gallium and gadolinium co-doped AlN, rocksalt phase, at 8.33% and 8.33% of the cation sites, respectively (stress-free, one quasi-random Al40Ga4Gd4N48 cell) was studied in r²SCAN+rVV10, where its effective CN of N equals 5.6 and its mean bond distance of N to its bonded neighbours equals 2.058 angstrom.
Within r²SCAN+rVV10, layered hexagonal (held flat) AlN with Ca on 16.7% of the cation sites and Ti on 16.7% of the cation sites (clamped to the wurtzite phase's (0001) plane at -1% biaxial strain, one quasi-random Al32Ca8Ti8N48 cell) is found to have an effective CN of N of 3.2 and a mean bond distance of N to its bonded neighbours of 1.859 angstrom.
zinc and tungsten co-doped GaN, rocksalt phase, at 37.5% and 12.5% of the cation sites, respectively (stress-free, one quasi-random Ga24Zn18W6N48 cell) was studied in r²SCAN+rVV10, where its effective CN of N equals 4.4 and its mean bond distance of N to its bonded neighbours equals 2.051 angstrom.
Within r²SCAN+rVV10, cubic zinc-blende AlN with 8.33% of the cations substituted by Be and 8.33% by Si (stress-free, one quasi-random Al40Be4Si4N48 cell) is found to have an effective CN of N of 3.9 and a mean bond distance of N to its bonded neighbours of 1.865 angstrom.
AlN, layered hexagonal, buckling suppressed by constraint, cation-site dopants In (4.17%) and Gd (4.17%) (stress-free, one quasi-random Al44In2Gd2N48 cell) was studied in r²SCAN+rVV10, where its effective CN of N equals 4.4 and its mean bond distance of N to its bonded neighbours equals 1.960 angstrom.
Within r²SCAN+rVV10, Y-substituted Al0.67Sc0.33N in the layered hexagonal phase, kept flat, with Y at 16.7% cation-site occupancy (clamped to the wurtzite phase's (0001) plane at +2% biaxial strain, one quasi-random Al24Sc16Y8N48 cell) is found to have an effective CN of N of 3.9 and a mean bond distance of N to its bonded neighbours of 2.024 angstrom.